| Compound | Symmetry | Case | Method | Calculated band gap [eV] |
|---|---|---|---|---|
| scheelite-type GeO4Zr | - | - | DD-PBE0 | 6.04 |
| TiRu4Al3 | I4/mmm | - | N12 | 0.00 |
| BaP2Zn2 | P-3m1 | - | rev-vdW-DF2 | 0.39 |
| InBN2 | P-4m2 | +1.5% biaxial strain in the (110) plane | TPSSh | 1.28 |
| CuPt-ordered AsIn2P | R3m | - | vdW-DF3-opt1 | 0.00 |
| AsTaY | I4/mmm | - | hybrid DFT (HSE06) | 0.00 |
| Sc2InGaN4 | Amm2 | -3.6% uniaxial strain along [100], other dimensions held | rev-vdW-DF2 | 1.40 |
| Mg3Pd4Zr | P4/mmm | - | TPSS | 0.00 |
| Al5As4Sb | I-4 | uniaxial strain ∥ [001]: +0.8% | DD-RSH-CAM | 1.96 |
| CGe3Si4 | Amm2 | at 12 GPa | GFN1-xTB (tight binding) | 0.00 |
| InPd2Sr | P63/mmc | uniaxial strain ∥ [11-20]: +1% | HSEsol | 0.00 |
| CoRh5 | P4/mmm | at 3 GPa | PBEsol+DMFT | 0.00 |
| SrYScTe4 | P2/m | +2.4% biaxial strain in the (001) plane, other dimensions held | AM05 | 0.67 |
| GeMgO8Sb2 | C2/m | - | r2SCAN+D3(BJ)-ATM | 1.41 |
| Hg2MgTe4Zn | P3m1 | +2.25% shear, axes [11-20] and [0001] | GW (G0W0 from r2SCAN) | 0.84 |
| O6Sc2SnZn | R3 | uniaxial strain ∥ [0001]: -2% | DFT (r2SCAN) | 3.78 |